First-principles data

Calculations on the fluorine-on-oxygen substitutional defect in InGaZnO4 (amorphous) (q = +1, fluoride, d(F–Ga) = 2.16 Å, d(F–In) = 2.23 Å, 2.33 Å) with r²SCAN (remark: a learned potential made the glass) yield a harmonic frequency of the defect's highest localized mode with the host clamped of 327 1/cm and a Bader effective charge of that F of -0.80 e. Calculations on Cl on O's site in amorphous Ga-Zn oxide (Ga:Zn = 2:1) (charge -1, as a chloride ion, with two electrons trapped near it, with Cl bonded to Zn at 2.40 Å, Ga at 2.42 Å, Ga at 2.61 Å) with r²SCAN (remark: a learned potential made the glass) yield a harmonic frequency of the defect's highest localized mode with the host clamped of 274 1/cm and a Bader effective charge of that Cl of -0.68 e. Calculations on F at an interstitial site in a-In2O3 (charge: -1, species: fluoride, F neighbors: In 2.12 Å, In 2.14 Å) with r²SCAN (remark: a learned potential made the glass) yield a harmonic frequency of the defect's highest localized mode with the host clamped of 437 1/cm and a Bader effective charge of that F of -0.79 e. With r²SCAN, we obtain for a substitutional fluorine impurity (F_O) in amorphous In-Ga-Zn-O of composition In:Ga:Zn = 3:1:1 (charge -1, as a fluoride ion, with two electrons trapped near it, with F bonded to Zn at 2.02 Å, In at 2.11 Å) (remark: a learned potential made the glass; in a larger cell the conduction band may take its electrons) a harmonic frequency of the defect's highest localized mode with the host clamped of 422 1/cm and a Bader effective charge of that F of -0.81 e. Calculations on chlorine interstitial defect in a-In-Ga-O, In/Ga = 2/1 (charge -1, as a chloride ion, with Cl bonded to In at 2.61 Å, In at 2.61 Å, In at 2.89 Å) with r²SCAN (remark: a learned potential made the glass) yield a harmonic frequency of the defect's highest localized mode with the host clamped of 263 1/cm and a Bader effective charge of that Cl of -0.68 e. Calculations on oxygen interstitial defect in a-In-Ga-O, In/Ga = 3/1 (charge -2, as an oxide ion, with O bonded to In at 2.11 Å, In at 2.15 Å, In at 2.22 Å, In at 2.51 Å) with r²SCAN (remark: a learned potential made the glass) yield a harmonic frequency of the defect's highest localized mode with the host clamped of 513 1/cm and a Bader effective charge of that O of -1.28 e. Calculations on one absorbed water molecule (undissociated or split into a hydroxyl pair) in an amorphous oxide with cation ratio In:Ga:Zn = 5:1:6 (charge 0, as two hydroxyls, with O bonded to In at 2.18 Å, In at 2.29 Å, In at 2.34 Å, and O bonded to Zn at 1.98 Å, In at 2.18 Å) with r²SCAN (remark: a learned potential made the glass) yield a harmonic frequency of the defect's highest localized mode with the host clamped of 3660 1/cm and a mean Bader atomic charge QB of the specified O atoms of -1.25 e. Calculations on a substitutional nitrogen impurity (N_O) in amorphous In-Ga-Zn-O of composition In:Ga:Zn = 1:3:2 (charge -1, as a nitride ion, with N bonded to Ga at 1.91 Å, Zn at 1.91 Å, Ga at 1.94 Å, In at 2.21 Å) with r²SCAN (remark: a learned potential made the glass) yield a harmonic frequency of the defect's highest localized mode with the host clamped of 690 1/cm and a Bader effective charge of that N of -1.59 e. Calculations on N on O's site in amorphous In-Zn oxide (In:Zn = 1:5) (charge -1, as a nitride ion, with N bonded to Zn at 1.94 Å, Zn at 1.96 Å, In at 2.10 Å, In at 2.14 Å) with r²SCAN (remark: a learned potential made the glass) yield a harmonic frequency of the defect's highest localized mode with the host clamped of 632 1/cm and a Bader effective charge of that N of -1.50 e. Calculations on a substitutional fluorine impurity (F_O) in amorphous In-Ga-Zn-O of composition In:Ga:Zn = 2:1:1 (charge -1, as a fluoride ion, with two electrons trapped near it, with F bonded to Zn at 1.99 Å, Zn at 2.12 Å, In at 2.30 Å) with r²SCAN (remark: a learned potential made the glass; in a larger cell the conduction band may take its electrons) yield a harmonic frequency of the defect's highest localized mode with the host clamped of 363 1/cm and a Bader effective charge of that F of -0.81 e. Calculations on F on O's site in amorphous In-Ga-Zn oxide (In:Ga:Zn = 1:1:4) (charge -1, as a fluoride ion, with two electrons trapped near it, with F bonded to Zn at 1.96 Å, Zn at 2.10 Å, In at 2.19 Å) with r²SCAN (remark: a learned potential made the glass; in a larger cell the conduction band may take its electrons) yield a harmonic frequency of the defect's highest localized mode with the host clamped of 389 1/cm and a Bader effective charge of that F of -0.79 e. Calculations on a substitutional fluorine impurity (F_O) in amorphous In-Ga-Zn-O of composition In:Ga:Zn = 2:1:3 (charge -1, as a fluoride ion, with two electrons trapped near it, with F bonded to In at 2.20 Å, In at 2.21 Å, Zn at 2.24 Å) with r²SCAN (remark: a learned potential made the glass; in a larger cell the conduction band may take its electrons) yield a harmonic frequency of the defect's highest localized mode with the host clamped of 319 1/cm and a Bader effective charge of that F of -0.80 e. With r²SCAN, we obtain for Cl on O's site in amorphous In-Ga-Zn oxide (In:Ga:Zn = 2:1:2) (charge +1, as a chloride ion, with Cl bonded to Zn at 2.27 Å, In at 2.52 Å, In at 2.72 Å) (remark: a learned potential made the glass) a harmonic frequency of the defect's highest localized mode with the host clamped of 315 1/cm and a Bader effective charge of that Cl of -0.65 e. With r²SCAN, we obtain for O interstitial in amorphous In-Ga-Zn-O (In:Ga:Zn = 3:2:1) (charge -2, as an oxide ion, with O bonded to Zn at 1.92 Å, In at 2.09 Å, In at 2.12 Å) (remark: a learned potential made the glass) a harmonic frequency of the defect's highest localized mode with the host clamped of 586 1/cm and a Bader effective charge of that O of -1.28 e. With r²SCAN, we obtain for F interstitial in amorphous In-Ga-Zn-O (In:Ga:Zn = 4:2:3) (q = -1, fluoride, d(F–Zn) = 2.14 Å, d(F–In) = 2.26 Å, 2.30 Å) (remark: a learned potential made the glass) a harmonic frequency of the defect's highest localized mode with the host clamped of 295 1/cm and a Bader effective charge of that F of -0.80 e. Calculations on Cl on O's site in amorphous In-Zn oxide (In:Zn = 5:1) (charge +1, as a chloride ion, with Cl bonded to Zn at 2.36 Å, In at 2.58 Å, In at 2.64 Å) with r²SCAN (remark: a learned potential made the glass) yield a harmonic frequency of the defect's highest localized mode with the host clamped of 264 1/cm and a Bader effective charge of that Cl of -0.66 e. With r²SCAN, we obtain for Cl at an interstitial site in a-Ga2O3 (charge -1, as a chloride ion, with Cl bonded to Ga at 2.38 Å, Ga at 2.54 Å) (remark: a learned potential made the glass) a harmonic frequency of the defect's highest localized mode with the host clamped of 268 1/cm and a Bader effective charge of that Cl of -0.66 e. With r²SCAN, we obtain for N on O's site in amorphous In-Ga-Zn oxide (In:Ga:Zn = 3:1:2) (charge -1, as a nitride ion, with N bonded to In at 2.06 Å, In at 2.13 Å, In at 2.15 Å, In at 2.24 Å) (remark: a learned potential made the glass) a harmonic frequency of the defect's highest localized mode with the host clamped of 672 1/cm and a Bader effective charge of that N of -1.49 e. With r²SCAN, we obtain for Cl interstitial in amorphous In-Ga-Zn-O (In:Ga:Zn = 10:1:1) (charge -1, as a chloride ion, with Cl bonded to In at 2.59 Å, In at 2.82 Å, In at 2.86 Å, In at 2.91 Å) (remark: a learned potential made the glass) a harmonic frequency of the defect's highest localized mode with the host clamped of 245 1/cm and a Bader effective charge of that Cl of -0.68 e. Calculations on interstitial F in amorphous In-Ga oxide (In:Ga = 1:1) (charge -1, as a fluoride ion, with F bonded to In at 2.21 Å, In at 2.32 Å, In at 2.39 Å) with r²SCAN (remark: a learned potential made the glass) yield a harmonic frequency of the defect's highest localized mode with the host clamped of 342 1/cm and a Bader effective charge of that F of -0.81 e. Calculations on N on O's site in amorphous In-Ga-Zn oxide (In:Ga:Zn = 1:2:1) (charge -1, as a nitride ion, with N bonded to Ga at 1.96 Å, Zn at 1.97 Å, In at 2.13 Å, In at 2.16 Å) with r²SCAN (remark: a learned potential made the glass) yield a harmonic frequency of the defect's highest localized mode with the host clamped of 655 1/cm and a Bader effective charge of that N of -1.63 e. Calculations on amorphous gallium zinc oxide (5:1 Ga:Zn) with one O replaced by N (charge -1, as a nitride ion, with N bonded to Ga at 1.85 Å, Ga at 1.87 Å, Zn at 2.02 Å, Ga at 2.15 Å) with r²SCAN (remark: a learned potential made the glass) yield a harmonic frequency of the defect's highest localized mode with the host clamped of 724 1/cm and a Bader effective charge of that N of -1.63 e. Calculations on a substitutional nitrogen impurity (N_O) in amorphous In-Ga-Zn-O of composition In:Ga:Zn = 2:3:1 (charge -1, as a nitride ion, with N bonded to Ga at 1.82 Å, Ga at 1.83 Å, In at 2.03 Å) with r²SCAN (remark: a learned potential made the glass) yield a harmonic frequency of the defect's highest localized mode with the host clamped of 842 1/cm and a Bader effective charge of that N of -1.62 e. Calculations on one added water molecule (whole or as two hydroxyls) in amorphous Ga-Zn oxide (Ga:Zn = 1:5) (charge 0, as two hydroxyls, with O bonded to Zn at 1.95 Å, Zn at 1.96 Å, and O bonded to Zn at 2.02 Å, Ga at 2.05 Å, Zn at 2.06 Å) with r²SCAN (remark: a learned potential made the glass) yield a harmonic frequency of the defect's highest localized mode with the host clamped of 3280 1/cm and a mean Bader atomic charge QB of the specified O atoms of -1.30 e. Calculations on N on O's site in amorphous In-Ga oxide (In:Ga = 1:2) (charge -1, as a nitride ion, with N bonded to Ga at 1.87 Å, Ga at 1.93 Å, In at 2.11 Å, In at 2.19 Å) with r²SCAN (remark: a learned potential made the glass) yield a harmonic frequency of the defect's highest localized mode with the host clamped of 713 1/cm and a Bader effective charge of that N of -1.59 e. Calculations on fluorine interstitial defect in a-In-Zn-O, In/Zn = 2/1 (charge: -1, species: fluoride, F neighbors: In 2.19 Å, In 2.22 Å) with r²SCAN (remark: a learned potential made the glass) yield a harmonic frequency of the defect's highest localized mode with the host clamped of 357 1/cm and a Bader effective charge of that F of -0.79 e. With r²SCAN, we obtain for amorphous indium zinc oxide (1:3 In:Zn) with one O replaced by N (charge -1, as a nitride ion, with N bonded to Zn at 1.87 Å, Zn at 1.94 Å, Zn at 1.97 Å, In at 2.08 Å) (remark: a learned potential made the glass) a harmonic frequency of the defect's highest localized mode with the host clamped of 669 1/cm and a Bader effective charge of that N of -1.50 e. Calculations on interstitial F in amorphous In-Ga-Zn oxide (In:Ga:Zn = 1:1:2) (charge -1, as a fluoride ion, with F bonded to Zn at 2.19 Å, In at 2.24 Å, In at 2.24 Å) with r²SCAN (remark: a learned potential made the glass) yield a harmonic frequency of the defect's highest localized mode with the host clamped of 326 1/cm and a Bader effective charge of that F of -0.80 e. Calculations on amorphous gallium zinc oxide (1:2 Ga:Zn) with one O replaced by F (charge -1, as a fluoride ion, with two electrons trapped near it, with F bonded to Ga at 1.86 Å, Zn at 2.09 Å) with r²SCAN (remark: a learned potential made the glass; in a larger cell the conduction band may take its electrons) yield a harmonic frequency of the defect's highest localized mode with the host clamped of 478 1/cm and a Bader effective charge of that F of -0.81 e.